Computed values

crystal, space group, system, method, result
Zr3PtS6Se2, "R-3m, No. 166", +0.8% uniaxial strain along [0001], HSE, computed direct band gap 1.206 eV; energy relative to the unstrained structure 0.291 meV per atom; uniaxial stress σ (positive in tension) 0.561 GPa
rhombohedral barium bismuthate, -, -, AM05, computed direct band gap 1.262 eV
Na2YScTe4, P2/m, -, HSE, computed direct band gap 1.639 eV
CaSnAs2O8, C2/m, -, BLYP, computed direct band gap 2.632 eV